{"compound": "V₂W₃", "space_group": "#12", "system": "under uniaxial strain of +3.6% in the [001] direction", "method": "LAK", "density of states within about 0.2 eV of the Fermi level [states/eV per atom]": 0.601}
{"compound": "HgI₂", "system": "freestanding sheet, keeping the CdI₂ lattice", "method": "hybrid DFT (HSE06)", "electron affinity [eV]": 4.79}